{"formula": "cobalt", "sg": "Fm-3m, No. 225", "case": "atomic fluorine adsorbed on the (111) surface, unreconstructed, with the B step (close-packed, with a triangular microfacet), on the vicinal (332) surface with terraces 11.3 Å wide, one F per 7.3 Å of step, with F in the terrace's middle, in an hcp hollow, bonded to 3 Co of the terrace", "xc": "PBEsol", "magnetic moment of F [μB]": 0.1}